Calculated properties

r2SCAN+rVV10 run on bare NiAl(110) surface, surface Ni atom (bonded to 6 Al and 3 Ni, and to N of the adsorbate; level with the adsorbate-free surface's top heavy atom) beside reacted N2O (split into N2 (on Ni) and O (on Al and Ni)), coverage 1.08 per nm² (remark: other products may be lower) finished: shortest bond length Ni-Al = 2.41 Å, longest bond length Ni-Al = 2.67 Å, shortest bond length Ni-Ni = 2.78 Å, longest bond length Ni-Ni = 2.90 Å, bond length Ni-N (to the adsorbate) = 1.84 Å